{"compound": "the gas-phase dissociative ionization e⁻ + AlMe2(OPh) → AlMe2⁺ + OPh + 2 e⁻", "method": "ωB97M-V//ωB97X-D3(BJ)", "remark": "not checked against measurements", "thermochemical onset at 0 K [eV]": 10.43}
{"compound": "Si(100) (2×1) reconstructed surface with every dimer atom capped by one H", "system": "Ge2H6 adsorbed, 1.18 nm² cell", "method": "transition-state theory on optB88-vdW//r2SCAN+rVV10", "remark": "not checked against measurements", "lg(k_des/s⁻¹), molecular desorption, T = 150 °C": 11.6, "lg(k_des/s⁻¹), molecular desorption, T = 250 °C": 12.4, "lg(k_des/s⁻¹), molecular desorption, T = 350 °C": 13.0}
{"compound": "amorphous In-Zn-O with In:Zn = 5:1", "system": "In atom (bonded to 6 O; 3.00 Å from the defect) at interstitial H (charge +1; as a hydroxyl; nearest metals In at 2.5 Å, In at 2.6 Å, In at 2.7 Å, In at 2.9 Å and In at 3.0 Å)", "method": "HSE06 on r2SCAN geometries", "remark": "such values missed their lab check, which had only other elements; a learned potential made the glass", "nuclear quadrupole interaction constant C_Q(¹¹⁵In) [MHz]": 175}
{"compound": "CHCHCCHCHC* → CCHCHC* + C2H2* on W(110)", "method": "RPBE//rev-vdW-DF2", "activation energy (Ea) relative to the adsorbed reactant state [eV]": 0.40}
{"compound": "amorphous Ga-Zn-O with Ga:Zn = 1:1", "system": "Zn atom (neighbours O at 1.94, 2.00, 2.02 and 2.03 Å; nearest metal Zn at 2.78 Å; 4.99 Å from the defect) at an O vacancy holding one H (charge 0; as H on metal; the missing O was bonded to 1 Ga and 3 Zn; nearest metals Ga at 1.9 Å, Zn at 2.4 Å, Zn at 2.6 Å, Ga at 2.8 Å and Zn at 2.9 Å)", "method": "r²SCAN", "remark": "not checked against measurements; a learned potential made the glass; the isotropic part lacks core polarization; this form is never the stable one in HSE06", "zinc-67 isotropic hyperfine constant [MHz]": -6.9, "⁶⁷Zn hyperfine coupling Axx (smallest-magnitude principal value) [MHz]": -3.2, "⁶⁷Zn hyperfine coupling Ayy (intermediate-magnitude principal value) [MHz]": -7.3, "principal ⁶⁷Zn hyperfine coupling constant of largest magnitude [MHz]": -10.1}
{"compound": "gaseous SnBrI2", "system": "name: bromodiiodotin", "method": "binary-encounter-Bethe (BEB) theory on Hartree-Fock orbitals with an ωB97M-V threshold", "remark": "not checked against measurements", "total electron-impact ionization cross section at 70 eV [Å²]": 17.5, "total electron-impact ionization cross section at 100 eV [Å²]": 16.0, "total electron-impact ionization cross section at 200 eV [Å²]": 11.5, "total electron-impact ionization cross section at 500 eV [Å²]": 6.29, "total electron-impact ionization cross section at 1000 eV [Å²]": 3.70}
{"compound": "originally adsorbate-free Ge(100) with buckled dimer rows in p(2×2) order, with 4.7 HF nm⁻² added by adsorption", "system": "1.28 nm² cell", "method": "r2SCAN+rVV10", "remark": "a rebuilt layer, which a real surface needn't reach", "nbb,broken per simulation cell": 2}
{"compound": "AlCl2I adsorbed on the (110) facet of Al3Ta with Al as the terminating layer", "method": "detailed balance with unit sticking on RPBE//rev-vdW-DF2", "remark": "the same calculation in rev-vdW-DF2 missed its lab check on binding energies", "common logarithm of the desorption rate coefficient k_des in s⁻¹ at 200 °C": 2.3, "common logarithm of the desorption rate coefficient k_des in s⁻¹ at 300 °C": 4.9, "common logarithm of the desorption rate coefficient k_des in s⁻¹ at 400 °C": 6.6}
{"compound": "Si–H oxidation in Si(SiH3)(OH)2–H (Si cluster model) by CH3CO3H(aq)", "system": "3 further explicit waters, etchant at 1 mol/L, multistep oxidation", "method": "PBE0-D3(BJ)/SMD//B3LYP-D4", "remark": "this method missed its lab check", "activation free energy at 25 °C (largest rise from the reactants or any earlier minimum) [kJ/mol]": 84.0, "per-bond log10 TST rate (rate in s⁻¹) for 1 M etchant at T = 25 °C": -1.9}
{"compound": "ZnS", "space_group": "F-43m, cubic", "system": "1/2[110](001) slip, between atomic planes 1.35 Å apart", "method": "LDA on r2SCAN geometries", "remark": "not checked against measurements", "unstable stacking energy, atoms relaxed only perpendicular to the fault plane [mJ/m²]": 1991}
{"compound": "SiOCH model surface of methylated a-SiO2 (2.8 Si-CH3/nm², 1.4 OH/nm²)", "system": "H2 adsorbed on a full inhibitor layer of butylphosphonic acid (bound by BuPO3H2 + OH* → PC4H10O3* + H2O; 0.7 per nm²), 1.45 nm² cell", "method": "r2SCAN+rVV10", "remark": "this method missed its lab check on layers' densities and losses; one patch of a glass that a learned potential made; the slab may have a lower form", "molecular adsorption energy (negative if bound) [eV]": -0.09}
{"compound": "substitutional point defect B_N in an unsupported h-BN monolayer", "method": "rev-vdW-DF2", "remark": "such values missed their lab check", "donor level (+/0) above Ev [eV]": -0.55, "(+1/0) charge transition level relative to the vacuum level [eV]": -6.53, "acceptor level (0/-) above Ev [eV]": 2.97, "(0/-1) charge transition level relative to the vacuum level [eV]": -3.00}
{"compound": "CH3N adsorbed on the (110) facet of Al3Ti with Al as the terminating layer", "method": "RPBE//rev-vdW-DF2", "remark": "the same calculation in rev-vdW-DF2 missed its lab check", "formation energy referenced to gas-phase CH4, NH3 and H2 [eV]": 0.67}
{"compound": "non-crystalline InGaZnO4 formed by cooling at 3 kelvin per picosecond", "system": "In atom (neighbours O at 2.00, 2.01, 2.20, 2.21 and 2.39 Å; nearest metal Zn at 3.08 Å; 3.88 Å from the defect) at an O vacancy (charge +2; the missing O was bonded to 2 Ga and 1 Zn; nearest metals Ga at 1.9 Å, Ga at 2.0 Å, Zn at 2.7 Å, Zn at 2.8 Å and Zn at 3.2 Å)", "method": "r2SCAN ΔSCF", "remark": "not checked against measurements; a learned potential made the glass; without the cell's charged background, about 0.2 eV higher per unit of positive charge", "In 3d binding energy relative to the average for indium in the defect-free film [eV]": 0.25}
{"compound": "gas-phase reaction ZrCl4 + H2S → ZrCl3(SH) + HCl", "method": "ωB97M(2)//PBE0-D3(BJ)", "remark": "not checked against measurements; the barrier from the reactants' complex may be much higher", "apparent enthalpy barrier of the single step at 298 K, relative to infinitely separated reactants [kJ/mol]": 65.7}
{"compound": "Hf0.5Zr0.5O2:Ti (Pca2₁, Ti on 6.25% of cation sites)", "system": "(001) film at -2% biaxial strain, one quasi-random Hf15Zr15Ti2O64 cell, uniform polarization reversal with oxygen crossing the cation planes, through Pbcm", "method": "PBEsol", "remark": "not checked against measurements", "ferroelectric switching barrier [meV per formula unit]": 117.7, "total energy change on polarization reversal with the dopant configuration frozen [meV per formula unit]": 0.3, "spontaneous polarisation along c, taken as half the switched charge [μC cm⁻²]": 65.4}
{"compound": "gaseous GaH(NH3)", "system": "name: amminehydridogallium", "method": "ωB97M-V//ωB97X-D3(BJ)", "spin multiplicity of the ground state": 1}
{"compound": "reactant complex of the gas-phase reaction Mo(MeCp)(CO)(NO) + HOSiH2OSiH2OH → MoH(OSiH2OSiH2OH)(MeCp)(CO)(NO)", "system": "singlet; second reactant: a molecular model of a pair of neighbouring silanols; surface modeled: silica", "method": "r2SCAN-D4//ωB97X-D3(BJ)", "remark": "not checked against measurements", "enthalpy minus the summed enthalpies of the isolated reactants, all at 298 K [kJ/mol]": -175.2}
{"compound": "Nb2CP", "space_group": "P63/mmc", "system": "r2SCAN structure", "method": "r²SCAN", "Sharvin conductance per unit area through the (0001) plane [×10¹⁵ S/m²]": 0.635, "Sharvin conductance per unit area through the (10-10) plane [×10¹⁵ S/m²]": 0.588, "Sharvin conductance per unit area through the (11-20) plane [×10¹⁵ S/m²]": 0.582, "Sharvin conductance per unit area through the (10-11) plane [×10¹⁵ S/m²]": 0.592}
{"compound": "amorphous In-Ga-Zn oxide (In:Ga:Zn = 1:1:2)", "system": "Zn atom (bonded to 4 O; 3.34 Å from the defect) at interstitial H (charge -1; as a hydroxyl; nearest metals Zn at 2.3 Å, Zn at 2.3 Å, Ga at 2.5 Å, Ga at 2.8 Å and In at 3.0 Å)", "method": "r²SCAN", "remark": "such values missed their lab check; a learned potential made the glass; metals trap two of the electrons, and in HSE06 such forms are almost never as stable as charge +1", "zinc-67 quadrupolar coupling C_Q [MHz]": 33.0, "electric field gradient asymmetry parameter": 0.17}
{"compound": "Ti2AlN", "space_group": "P63/mmc", "system": "Co migration by the vacancy mechanism, on Al's site, paired with a vacancy of Al", "method": "RPBE on r2SCAN geometries", "remark": "the same calculation in r2SCAN missed its lab check; diffusion in real samples may be far faster", "diffusion activation energy at the equilibrium vacancy concentration, bulk Al reference [eV]": 3.74}
{"compound": "the reaction SiHF2* → SiHF* + F* on Ni-terminated δ-Ni2Si(100) (axes b < a < c)", "method": "r2SCAN+rVV10//rev-vdW-DF2", "remark": "not checked against measurements", "ΔE of reaction with adsorbates at infinite separation [eV]": 0.72}
{"compound": "tetragonal (P42/nmc) HfO2 with Ce on 6.25% of the cation sites", "system": "clamped to the polar phase's (111) plane at +3% biaxial strain, in its own lowest orientation, one quasi-random Hf30Ce2O64 cell", "method": "r2SCAN+rVV10", "remark": "not checked against measurements; the tetragonal cell is distorted, and is tetragonal only on average", "one third of the trace of the optical dielectric tensor": 4.86}
{"compound": "dissociation of adsorbed CCHCHCHCO into adsorbed CCHCHCHC and O on Ni(111)", "method": "harmonic transition-state theory on RPBE//rev-vdW-DF2", "log10 of the rate constant of the forward reaction in s⁻¹ at 200 °C": 6.2, "log10 of the rate constant of the forward reaction in s⁻¹ at 300 °C": 7.5, "log10 of the rate constant of the forward reaction in s⁻¹ at 400 °C": 8.4, "log10 kb (s⁻¹ per site, unit coverages) at 300 °C": 0.1}
{"compound": "SrAu2Ga2", "space_group": "P4/nmm, tetragonal", "system": "r2SCAN structure", "method": "HSE06", "Sharvin conductance per unit area through the (001) plane [×10¹⁵ S/m²]": 0.325, "Sharvin conductance per unit area through the (100) plane [×10¹⁵ S/m²]": 0.648, "Sharvin conductance per unit area through the (110) plane [×10¹⁵ S/m²]": 0.610, "Sharvin conductance per unit area through the (101) plane [×10¹⁵ S/m²]": 0.624, "Sharvin conductance per unit area through the (111) plane [×10¹⁵ S/m²]": 0.598}
{"compound": "O vacancy near an interface of the HfO2/SiO2/Si(001) stack", "system": "1.1 Å into the amorphous HfO2 from interface 2, the first interface of SiO2 with HfO2, total charge +1, reaction: H in the O vacancy → the vacancy + H on a nearby anion", "method": "HISS + transition-state theory with a kT/h prefactor", "remark": "one path at one site in one model; not checked against measurements", "log10(kf/s⁻¹) with zero-point energy correction at 125 °C": -29.1, "log10(kf/s⁻¹) with zero-point energy correction at 400 °C": -11.7}
{"compound": "amorphous mixed oxide of indium, gallium and zinc in the atomic proportions 4:2:3", "system": "In atom (with a share of the trapped electrons; neighbours O at 2.05, 2.16, 2.20, 2.31 and 2.42 Å; nearest metal Zn at 2.98 Å; 2.14 Å from the defect) at an O vacancy holding one H (charge -1; as H on metal; the missing O was bonded to 1 In, 1 Ga and 2 Zn; nearest metals In at 1.4 Å, In at 2.1 Å, In at 2.1 Å, Zn at 3.0 Å and Ga at 3.4 Å)", "method": "LAK on r2SCAN geometries", "remark": "such values missed their lab check, which had only other elements; a learned potential made the glass; metals trap two of the electrons, and in HSE06 such forms are almost never as stable as charge +1", "nuclear quadrupole interaction constant C_Q(¹¹⁵In) [MHz]": -210, "electric field gradient asymmetry parameter": 0.34}
{"compound": "Ta substituting for one Pd atom at a depth of 3.9 Å in Pd(100)", "method": "RPBE on rescaled rev-vdW-DF2 geometries", "remark": "the same calculation in rev-vdW-DF2 missed its lab check on pure metals", "E_f(Ta_Pd) with respect to solid Ta and Pd [eV]": -3.01}
{"compound": "amorphous In2O3", "system": "In atom (bonded to 6 O at 2.13 to 2.29 Å) (the lower in coupling of 2 such), defect-free, quenched sample 4", "method": "r2SCAN with semicore states", "remark": "such values missed their lab check, which had only other elements; a learned potential made the glass", "nuclear quadrupole interaction constant C_Q(¹¹⁵In) [MHz]": 141}
{"compound": "InN", "space_group": "P6_3mc, hexagonal", "system": "mixed threading dislocation, Burgers vector 1/3⟨11-23⟩, line along [0001], glide plane (1-100), lowest core structure found, dipole array with cores 19 Å apart", "method": "LAK on r2SCAN geometries", "remark": "not checked against measurements; the cell has little or no gap, so it may not be converged; the lowest core is split in two, so its energy depends on the cell", "mean line energy of two dissimilar cores, including core and elastic contributions [eV/Å]": 2.603}
{"compound": "pristine Co(0001) against a methylated amorphous SiO2 model of SiOCH bearing 2.8 Si-CH3 and 1.4 OH groups per nm²", "system": "initial uptake of tricarbonyl(2,3-dimethylbutadiene)ruthenium with no inhibitor, precursor at 10 Pa", "method": "transition-state theory on rev-vdW-DF2//r2SCAN+rVV10 (no better than guessing on published processes)", "remark": "this method missed its lab check on sticking probabilities; first steps on ideal surfaces, not a film's selectivity; one patch of a glass that a learned potential made; the slab may have a lower form; this approach missed its lab check on selectivity; uptake on Co(0001) may be too high; uptake on SiOCH may be too low", "log10 uptake rate on Co(0001) minus log10 uptake rate on SiOCH at 150 °C": 14.3}
{"compound": "an adatom of Hf on free-standing monolayer 2H-MoS2", "method": "HSE06", "remark": "a further charge may be stable", "highest stable charge state [e]": 2, "lower end of the range of stable charges [e]": 0.00}